Compound; Symmetry; System; Method; Hole mass (harmonic mean over directions) [m_e]
tetragonal strontium aluminum tantalate (Sr2AlTaO6); #123; +1% (001) biaxial strain; SCAN; 1.290